First-principles data

gas-phase reaction between NbI$_{5}$ and CH$_{3}$ yielding NbI$_{4}$ and CH$_{3}$I by abstraction; ωB97M-V//ωB97X-D3(BJ) (remark: this method missed its lab check on transition metals' reaction enthalpies); reaction enthalpy at 298 K -139.0 kJ/mol; Gibbs energy of reaction at 100 °C and 1 bar -145.8 kJ/mol; Gibbs energy of reaction at 200 °C and 1 bar -147.5 kJ/mol; Gibbs energy of reaction at 300 °C and 1 bar -148.9 kJ/mol; Gibbs energy of reaction at 400 °C and 1 bar -150.2 kJ/mol
polar orthorhombic (Pca21) ZrO2 with Gd on 12.5% of the cation sites and compensating vacancies on 3.12% of the O sites, (111) film at +2% biaxial strain, one quasi-random Zr28Gd4O62 cell, single domain, axis 1 the long one and 3 along the polarization as counted from fluorite; r2SCAN+rVV10 (remark: not checked against measurements; the polar phase is strongly distorted; a more distorted form of the stress-free polar phase is lower); piezoelectric constant e31 -0.30 C/m²; piezoelectric constant e32 -1.59 C/m²; piezoelectric constant e15 0.04 C/m²; piezoelectric constant e24 0.99 C/m²